Simulation summary

(100)-oriented SrCa2Ga2 surface in I4/mmm, tetragonal, t_film = 7.3 Å
functional: r2SCAN
density of states within about 0.2 eV of the Fermi energy: 0.779 states/eV per atom

Pt3S2Se4, sheet
functional: PBEsol
EA: 4.42 eV

(101)-oriented Zr4PtSi surface in P4/mcc, tetragonal, t_film = 4.2 Å
functional: WC
density of states within about 0.2 eV of the Fermi energy: 1.232 states/eV per atom

hexagonal Mg3BN3
functional: r2SCAN+rVV10
theoretical largest energy gap near the Fermi level: 1.725 eV
theoretical occupied-unoccupied gap: 1.725 eV

Nb3As2P in Imm2, orthorhombic, neutral antisite As on the P sublattice (As(P)), 36-atom supercell
functional: HSE12
density of states within about 0.4 eV of the Fermi energy: 0.151 states/eV per atom

FeCl3 in P1, triclinic, substitutional Mn impurity at the Fe site (Mn(Fe)) (site 1 of 2), 1 out of 8
functional: vdW-DF-C09
remark: doubtful: it includes the strain energy of another functional's geometry
energy of substitution: -0.51 eV

CdZn3O4 in P21, neutral Cd vacancy, 32-atom cell
functional: r2SCAN
total spin magnetic moment of the cell: 1.934 μB
largest on-site spin moment: 0.363 μB

MgZnSn3O8 in Cm, monoclinic, neutral Sn vacancy defect (Vac(Sn)) (site 1 of 2), 26-atom supercell
functional: PBEsol
total spin magnetic moment of the cell: 4 μB
largest on-site spin moment: 0.453 μB

YRhBi2 in P4/nmm, (100) surface, 9.0 Å film
functional: LDA
remark: doubtful: it includes the strain energy of another functional's geometry
specific surface energy: 0.90 J/m²

Ti4N5 in I4/m, W substituting for Ti, 1 in 16
functional: HSE06
remark: doubtful: it includes the strain energy of another functional's geometry
energy of substitution: 2.82 eV

(11-20)-oriented IrRh2CoAl4 surface in R-3m, rhombohedral, t_film = 8.3 Å
functional: r2SCAN
workfunction: 5.03 eV

Sc5Pd2Au in I4/mcm, tetragonal, neutral antisite Pd on the Sc sublattice (Pd(Sc)) (12-fold site), 32 atoms per supercell, pure elements as reference
functional: PET-OMat-S (machine-learned potential)
formation energy: -0.39 eV